{"compound": "the hcp Ru(0001) / 4 atomic planes of fcc Rh(111) / hcp Ru(0001) junction", "system": "listed from the bottom up, strained by up to 0.4%, close-packed rows parallel", "method": "DFT-PBEsol", "remark": "the same calculation in r2SCAN missed its lab check; an idealized interface", "work of adhesion between the Rh and the upper Ru [J/m^2]": 5.50}